Calculated properties

Compound  System  Functional  Remark  Result
cubic La<sub>2</sub>O<sub>3</sub>  S substitutional on O (SO)  r2SCAN with HSE06 band edges  -  zero-phonon energy for electron capture at a centre of charge +2 2.81 eV; structural relaxation energy after a defect of charge +2 captures an electron 2.04 eV; mean phonon energy E<sub>ph</sub> for capture of an electron by the +2 charge state 43 meV; lower limit on the Huang–Rhys factor for electron capture by a center of charge +2 47.0; classical nonradiative multiphonon (NMP) barrier for electron capture in charge state +2 0.07 eV
periclase (MgO)  Mg-site vacancy next to an Al substitutional on Mg (VMg–AlMg), charge -1, atom: O with 5 Mg at 1.98 to 2.05 Å, 2.2 Å from the defect  r2SCAN ΔSCF  such values missed their lab check  O 1s core-level shift (CLS) referenced to the ideal bulk crystal -1.14 eV; O 1s BE shift due to initial-state effects, relative to the perfect lattice -1.23 eV; core-hole screening component of the oxygen 1s XPS chemical shift vs. the defect-free crystal 0.09 eV
a-SiO<sub>2</sub>, surface OH number density = 4.1 per nm²  etch step (*O)SiF3 + HF(g) + NH3(g) → *OH + NH3(g) + SiF4(g) (HF breaking the last Si-O back bond, with NH3 as the proton's relay; once the site has reacted with 2 HF), one Si at the site coordinated before the step to F at 1.57, 1.57 and 1.57 Å and O at 1.59 Å, 1.45 nm² simulation cell  HSE06-D3(BJ)//r2SCAN+rVV10  not checked against measurements; a proton is already shared or passed in the adsorbed state; a structure isn't fully relaxed; one patch of a glass that a learned potential made; one site of one small amorphous model; the surface is metastable, as it has a lower form  co-adsorption energy of both molecules before reaction (negative if bound) -1.72 eV
breaking of the silicon-silicon bond in SiH<sub>2</sub>(SiH<sub>3</sub>)-SiH<sub>3</sub> (a molecular model of silicon) by the HF<sub>2</sub>⁻ ion in water  1 extra explicit H2O, 1 M etchant, associative mechanism  DLPNO-CCSD(T)/CBS//B3LYP-D4 plus ωB97M-V/SMD solvation  this method missed its lab check; the change with temperature is unreliable; with so few waters the barrier may be far off  log10 of the per-bond transition state theory rate in s⁻¹ at 80 °C in 1 M etchant -6.5